Simulation summary

- C32H30Ag2N4O8 (P-1): r2SCAN+rVV10 hole eff. mass (a direction) 2.9 m_e, out-of-plane hole effective mass (⊥ ab) 27 m_e